Calculated properties

SiO2 glass, one Kr atom
functional: transition-state theory on rev-vdW-DF2 on r2SCAN+rVV10 geometries
remark: not checked against measurements; a learned potential made the glass; uncertain by an order of magnitude or more
median log10 gas permeability over 5 cells (mol·m⁻¹·s⁻¹·Pa⁻¹, dilute limit, 200 °C): -33.0
median log10 gas permeability over 5 cells (mol·m⁻¹·s⁻¹·Pa⁻¹, dilute limit, 400 °C): -27.5
median log10 gas permeability over 5 cells (mol·m⁻¹·s⁻¹·Pa⁻¹, dilute limit, 900 °C): -21.8

Al(CH3)BrCl(ads) on Al3Sc(111) with Al/Sc termination
functional: r2SCAN+rVV10//rev-vdW-DF2
remark: the same calculation in rev-vdW-DF2 missed its lab check; some starts fell apart, so it may be short-lived
adsorption energy E_ads (negative = bound): -1.92 eV
formation energy (reference states: Al(s), HBr(g), CH4(g), HCl(g), H2(g)): -3.47 eV